zirconium at the Σ13 (510)[001] symmetric tilt boundary of body-centered cubic Mo, one impurity atom per 0.76 nm² / DFT (r2SCAN) (remark: this method missed its lab check) / energy change on moving the solute from a substitutional site in bulk Mo to the most stable segregation site -1.27 eV
beryllium at the coincidence-lattice interface between the (001) faces of Mo and TiN, solute occupying the most compressed Mo site, one per 0.79 nm², surface cells matched 8:9, rotated by 45°, TiN strained -0.7% and -0.7% / DFT (r2SCAN) (remark: not checked against measurements; an idealized interface, with no sites tried inside the TiN) / segregation energy from substitutional solution in bulk molybdenum (negative when the solute is bound) -1.56 eV